According to DFT-r2SCAN, BaCaSnF8 [Cm] has a highest zone-centre vibration of the computed cell of 604.1 cm⁻¹ and an energy of mixing from Ca2SnF8 and Ba2SnF8 in the C2/m structure of 20.47 meV/atom. At the SevenNet-0 (machine-learned potential) level, MgMnAu3Sn [R3m] (remark: not the ground state) shows a highest zone-centre vibration of the computed cell of 251.8 cm⁻¹. According to DFT-HSE06, Cd3HgZn2TeSe5 [Cm] has a highest zone-centre vibration of the computed cell of 206.4 cm⁻¹ and an energy of mixing from Cd3HgZn2Te6 and Cd3HgZn2Se6 in the Cm structure of 8.227 meV/atom. According to PET-OMat-S (machine-learned potential), CaNi2P2 [Fmmm] (on the lattice of SmNi2P2) has a highest zone-centre vibration of the computed cell of 343.3 cm⁻¹. At the DFT-PBEsol level, KRbPdO2 [C2/m] shows a highest zone-centre vibration of the computed cell of 523.1 cm⁻¹ and an energy of mixing from Rb2PdO2 and K2PdO2 in the Immm structure of 4.822 meV/atom. At the DFT-PBEsol level, CuInS2 [C2/m] shows a highest zone-centre vibration of the computed cell of 430.3 cm⁻¹. At the DFT-HSE06 level, K3TlIn2I6 [Cm] shows a highest zone-centre vibration of the computed cell of 106.0 cm⁻¹ and an energy of mixing from KTlI2 and KInI2 in the R3m structure of -0.003 meV/atom. According to DFT-PBEsol, BeAg2SnTe2Se2 [C2] has a highest zone-centre vibration of the computed cell of 470.4 cm⁻¹ and an energy of mixing from BeAg2SnSe4 and BeAg2SnTe4 in the I-4 structure of 12.80 meV/atom. At the DFT-HSE06 level, Ta2NbSn3Se6 [P-62m] shows a highest zone-centre vibration of the computed cell of 312.1 cm⁻¹. At the rVV10 level, TlHTe [P-1] (remark: doubtful: it relaxed to a cell whose proportions differ from the given one's by over 8%) shows a highest zone-centre vibration of the computed cell of 4206 cm⁻¹. According to DFT-PBEsol, SiS2 [Fdd2] has a highest zone-centre vibration of the computed cell of 595.5 cm⁻¹. According to DFT-HSE06, LiNaGa2S4 [I-4] has a highest zone-centre vibration of the computed cell of 364.9 cm⁻¹.